DFT results

crystal, symmetry, functional, result
ordered Hf0.5Ti0.5Rh3In2, "Amm2, No. 38", r²SCAN, average distance from Hf to its 8 nearest neighbors 2.722 Å
ordered Hf1.5Ti0.5GaSi2, "Cm, No. 8", r²SCAN, average distance from Hf to its 8 nearest neighbors 2.780 Å; average distance from Ti to its 8 nearest neighbors 2.754 Å